First-principles data

Calculations on MoW2O8 [Amm2] with AM05 yield an electronic DOS in a window of about ±0.4 eV centered on the Fermi energy of 0.308 states/eV per atom.
Calculations on a neutral zirconium-site vacancy in tetragonal Al1 Ga2 Zr1 [I-4m2] (36-site supercell) with DFT (LDA) yield an electronic DOS in a window of about ±0.4 eV centered on the Fermi energy of 0.344 states/eV per atom.
Calculations on tetragonal O4 Sn1 V1 [I4$_{1}$md] with GAM yield an electronic DOS in a window of about ±0.4 eV centered on the Fermi energy of 0.350 states/eV per atom, an electron spin polarization in an energy window around E$_{F}$ of 99.98 % and a max. atomic spin moment m$_{s}$ of 1.139 μB.
With DFT-HSE06, we obtain for a neutral Cu vacancy (site 1 of 5) in Cu14ZnIn [P4/mmm] (32-atom cell) an electronic DOS in a window of about ±0.4 eV centered on the Fermi energy of 0.237 states/eV per atom.
Calculations on BaPtIrGe2 [I-4m2] with DFT-HSE06 yield an electronic DOS in a window of about ±0.4 eV centered on the Fermi energy of 0.328 states/eV per atom.
Calculations on a neutral arsenic-site vacancy (site 2 of 3) in tetragonal As4 Cu3 Ni1 Sr2 [P-4m2] (30-site supercell) with r²SCAN+rVV10 yield an electronic DOS in a window of about ±0.4 eV centered on the Fermi energy of 0.463 states/eV per atom.
With PBEsol+SOC, we obtain for cubic Co1 Ga1 Mn2 [F-43m] an electronic DOS in a window of about ±0.4 eV centered on the Fermi energy of 1.085 states/eV per atom, a max. atomic spin moment m$_{s}$ of 3.100 μB and a highest atom-resolved orbital moment m$_{L}$ in absolute value of 0.060 μB.
With HSEsol, we obtain for Ir substituting for V in rutile VO2 [P42/mnm] (1 in 8) (remark: doubtful: the cell isn't fully relaxed) an electronic DOS in a window of about ±0.4 eV centered on the Fermi energy of 0.026 states/eV per atom, an electron spin polarization in an energy window around E$_{F}$ of 91.68 %, a M$_{tot}$ per cell of 6 μB and a max. atomic spin moment m$_{s}$ of 1.190 μB.
Calculations on a neutral iron antisite on the platinum site in rhombohedral Co2 Fe2 Pt1 [R3m] (35-site supercell) with DFT-PBEsol yield an electronic DOS in a window of about ±0.4 eV centered on the Fermi energy of 1.109 states/eV per atom, an electron spin polarization in an energy window around E$_{F}$ of -48.81 %, a M$_{tot}$ per cell of 64.56 μB and a max. atomic spin moment m$_{s}$ of 2.720 μB.
With DFT-PBEsol, we obtain for tantalum on the titanium site in D019 Ti$_{3}$In [P6$_{3}$/mmc] (substituted fraction x = 1/18) an electronic DOS in a window of about ±0.4 eV centered on the Fermi energy of 1.179 states/eV per atom.
With DFT-PBEsol, we obtain for antimony on the rhodium site in tetragonal Nb1 Rh1 [P4/mmm] (substituted fraction x = 1/16) an electronic DOS in a window of about ±0.4 eV centered on the Fermi energy of 0.791 states/eV per atom.
Calculations on Ta substituting for Hf in Hf2Si [I4/mcm] (1 in 16) with DFT-r2SCAN yield an electronic DOS in a window of about ±0.4 eV centered on the Fermi energy of 0.379 states/eV per atom.
Calculations on magnesium on the titanium site in D1a TiCu$_{4}$ (substituted fraction x = 1/6) with DFT-PBEsol (remark: doubtful: it relaxed to a cell whose proportions differ from the given one's by over 8%) yield an electronic DOS in a window of about ±0.4 eV centered on the Fermi energy of 0.356 states/eV per atom.
Calculations on tin on the niobium site in tetragonal Nb1 W3 [P4$_{2}$/mmc] (substituted fraction x = 1/8) with r²SCAN+rVV10 yield an electronic DOS in a window of about ±0.4 eV centered on the Fermi energy of 0.547 states/eV per atom.
With DFT-r2SCAN, we obtain for molybdenum on the vanadium site (6-fold site) in hexagonal Nb1 V2 [P6$_{3}$/mmc] (Mo doping level: 4.17%) an electronic DOS in a window of about ±0.4 eV centered on the Fermi energy of 0.932 states/eV per atom.
With DFT-PBEsol, we obtain for a neutral oxygen-site vacancy (site 2 of 4) in orthorhombic O9 Re1 W2 [Cmmm] (24-site supercell) an electronic DOS in a window of about ±0.4 eV centered on the Fermi energy of 0.331 states/eV per atom.